DFT results

Q: What does SevenNet-0 (machine-learned potential) give for Ti3NbGa2N2 (P3m1)?
A: The lowest q = 0 optical phonon frequency ν_opt (minus sign if imaginary) is 60.34 cm⁻¹.

Task: estimate the PET-OMAD-S (machine-learned potential) result for ScNaTe2 (P-42_1m) (keeping the ScAgTe2 lattice).
Answer: lowest q = 0 optical phonon frequency ν_opt (minus sign if imaginary) -69.48 cm⁻¹

Q: What does DFT-PBEsol give for CoPd3 (I4/mmm)?
A: The lowest q = 0 optical phonon frequency ν_opt (minus sign if imaginary) is 150.9 cm⁻¹.

Q: What does DFT-HSE06 give for TlScCdF6 (P312) (on the lattice of CsScCdF6)?
A: The lowest q = 0 optical phonon frequency ν_opt (minus sign if imaginary) is 22.41 cm⁻¹.